crystal  symmetry  case  functional  remark  result
alpha-germanium  -  S_Ge-Ga_Ge, at the measured lattice, charge 0, spin 1/2, about C3v symmetry, nucleus: Ge with 4 Ge at 2.45 Å, 7.94 Å from the atom with the most spin, mean of 6 alike  PBEsol on HSE06 geometries  the cell is far too small for this state; sensitive to the k-mesh  net spin on the atom (in its Voronoi cell) 0.009 electrons
ordered Hf₀.₅Zr₀.₅O₂  Pc  Hᵢ-Al_Zr, net spin 1 μB at charge -1 and 0 μB at charge -2, in a metastable form at charge -1  DD-r²SCAN  one charge is never the lowest (negative U); such values missed their lab check  vertical emission energy if radiative (electron capture at charge -1) 0.97 eV; vertical photoionization energy (electron release from charge -2) 5.39 eV
B1 lead sulfide  -  Ge_Pb defect, with the pure elements as reservoirs  rev-vdW-DF2 with HSE06 band edges  not checked against measurements  formation energy with Fermi level in mid gap 0.77 eV; most stable charge with Fermi level in mid gap 0.00 e
uncovered (111) face of iridium  -  band of the skeletal bend at CH bonded to two C and Co (mixed with the bend of CH bonded to two C and Co; the higher in wavenumber of 2 such; one mode per cell) at the reacting site after the step CoCp(CO)2 → Co(C5H5)(CO)* + CO*, 1.0 nm² cell  rev-vdW-DF2  not checked against measurements; the product may have lower forms  infrared intensity (per cell, field normal to the surface) 0.1 km/mol
amorphous In-Ga-O with In:Ga = 2:1  -  O atom (neighbours Ga at 1.83 Å (which has 4 O), Ga at 1.95 Å (5 O), In at 2.08 Å (6 O); 2.68 Å from the defect) at an O vacancy holding two H (charge 0; as two H on metals; the missing O was bonded to 1 In and 2 Ga; nearest metals Ga at 1.9 Å, Ga at 2.0 Å, In at 2.5 Å, In at 3.1 Å and In at 3.3 Å)  HSE06 on r²SCAN geometries  such values missed their lab check; a learned potential made the glass  quadrupole coupling C_Q of ¹⁷O 5.74 MHz; field-gradient asymmetry η 0.15
short-circuited Mo(110)/wurtzite Al₀.₆₇Sc₀.₃₃N(0001)/Mo(110) capacitor  -  8 cation planes thick, ordered alloy with zigzag chains of the rarer cation, bcc Mo strained to fit the film, abrupt single-domain model, with 1 N removed and 1 O added for each outermost cation at its top interface, polarized toward the top interface, planes counted from the interface that the polarization points away from  r²SCAN+rVV10  not checked against measurements  density of states at the Fermi level in cation plane 1 0.043 per eV per cation; density of states at the Fermi level in cation plane 2 0.0050 per eV per cation; density of states at the Fermi level in cation plane 3 0.00068 per eV per cation; density of states at the Fermi level in cation plane 4 0.00010 per eV per cation; density of states at the Fermi level in cation plane 5 8.7e-05 per eV per cation; density of states at the Fermi level in cation plane 6 0.00040 per eV per cation
an As vacancy near the interface of Al2O3 on cation-terminated In0.5Ga0.5As(001)  -  7.9 Å into the In0.5Ga0.5As from interface 1, the upper cation-terminated (001) face of In0.5Ga0.5As against Al2O3, at a site bonded to 2 Ga + 2 In, Fermi level at the VBM of In0.5Ga0.5As, against grey As  DFT (r2SCAN)  one site in one model; the defect moves or rebonds away from this site; not converged with the cell's size; not checked against measurements  formation energy (charge -3) 4.98 eV
single Os atom adsorbed on Zn(0001)  -  -  transition-state theory on PBEsol  the same calculation in r2SCAN+rVV10 missed its lab check on barriers; the adatom is partly embedded, or the surface buckles under it; the prefactor is assumed, and may be tenfold off  rate per path of hopping in the easiest direction (25 °C) 1.3e-06 s⁻¹; rate per path of hopping in the easiest direction (100 °C) 0.0093 s⁻¹; rate per path of hopping in the easiest direction (250 °C) 250 s⁻¹; rate per path of hopping in the easiest direction (400 °C) 75000 s⁻¹